At the the study of adsorption in HSE06 (starting from r2SCAN+rVV10's structures) level, the (112) face of SrAgSn3 (I4mm, no. 107) shows an E_ads of HCOO (HSE06) of -1.70 eV.